Computed values

DFT-PBEsol predicts that Fe2CoPt [Cmcm] has a lattice constant a of 5.697 angstrom, a cell length b of 8.409 angstrom, a c lattice constant of 4.071 angstrom, a calculated density of 12.45 g/cm³, a mean nearest-neighbour distance of 2.430 angstrom and a shortest nearest-neighbor distance of 2.386 angstrom.